Within r²SCAN+D3(BJ)-ATM, neutral O(i) in TaAs2 (space group C2/m) (36-atom cell, As-rich) is found to have a defect formation energy of -0.91 eV.
A neutral O interstitial in In6Ga2N5As3 (space group P3m1) (48-atom cell, from the pure elements) was studied in GGA-PBEsol (remark: doubtful: the cells may differ in a second way, such as a distortion that only some of them made, so their differences needn't come from the stated change), where its defect formation energy equals -3.12 eV.
Within optB88-vdW, neutral N(i) in Pd5AuCu2 (space group I4/mmm) (32-atom cell, from the pure elements) (remark: doubtful: it includes the strain energy of another functional's geometry) is found to have a defect formation energy of 1.54 eV.
Within r2SCAN meta-GGA, neutral v(Zn) in CdZnO2 (space group I-42d) (32-atom cell, from the pure elements) is found to have a defect formation energy of 6.41 eV.
Within r2SCAN meta-GGA, a neutral Pd vacancy (site 2 of 2) in Sc5Pd4Zn (space group P4/mmm) (40-atom cell, from the pure elements) is found to have a defect formation energy of 2.39 eV.
Within GGA-PBEsol, neutral v(Mo) in Mo6IrPt (space group Pm-3) (32-atom cell, from the pure elements) is found to have a defect formation energy of 2.41 eV.
Neutral Va(O) (next to 1 V) in Y2VAsO8 (space group I-4m2) (36-atom cell, from the pure elements) was studied in r2SCAN meta-GGA, where its defect formation energy equals 5.78 eV.
Within r²SCAN+D4, a neutral Bi interstitial in CsRbCa2Bi2 (space group P4mm) (24-atom cell, from the pure elements) is found to have a defect formation energy of 1.17 eV.
A neutral Co vacancy in ZrCoC (space group P-62m) (27-atom cell, from the pure elements) was studied in GGA-PBEsol, where its defect formation energy equals 0.49 eV.
Within HSE06 hybrid DFT, neutral N(i) in MgHf4N5 (space group I4/m) (30-atom cell, from the pure elements) (remark: doubtful: it includes the strain energy of another functional's geometry) is found to have a defect formation energy of 3.67 eV.
Within MS-B86bl, a neutral Mg interstitial in Ca3MgO4 (space group Pmmm) (32-atom cell, from the pure elements) (remark: doubtful: it includes the strain energy of another functional's geometry) is found to have a defect formation energy of 5.87 eV.
Neutral Li(i) in CaSb2O4 (space group C2/m) (28-atom cell, from the pure elements) was studied in DFT-LDA (remark: doubtful: it includes the strain energy of another functional's geometry), where its defect formation energy equals -0.49 eV.
Neutral v(As) in In2AlPAs2 (space group P-3m1) (24-atom cell, from the pure elements) was studied in HSE06 hybrid DFT (remark: doubtful: it includes the strain energy of another functional's geometry), where its defect formation energy equals 0.19 eV.
Within r2SCAN meta-GGA, neutral v(Ge) (10-fold site) in PdNi2Ge4 (space group R-3m) (28-atom cell, from the pure elements) is found to have a defect formation energy of 1.00 eV.
Within GGA-PBEsol, neutral v(As) in ZrPd5As (space group P4/mmm) (28-atom cell, from the pure elements) is found to have a defect formation energy of 1.44 eV.
Neutral v(O) (site 1 of 4) in Sc3GaO6 (space group Cmc2_1) (40-atom cell, from the pure elements) was studied in HSE06 hybrid DFT, where its defect formation energy equals 4.70 eV.